First-principles data

Calculations on BaEr3Ir7Si7 (space group P4/nmm) with r2SCAN yield a cell volume per atom of 18.1 Å³ per atom. Calculations on rhombohedral Mg3Zn3PdO8 (space group No. 166) with HSE06 yield a calculated smallest valence-to-conduction band separation at the same k-point of 3.96 eV and a calculated band-gap energy (incl. SOC) of 3.44 eV. Calculations on Zn8Al8BiAs7S8 (space group Cm) with r²SCANh yield a calculated VBM–CBM gap of 1.95 eV. Calculations on tetragonal Th2NiPtSn2 (space group No. 115) with r²SCAN+rVV10 yield a ΔEf of -0.94 eV per atom.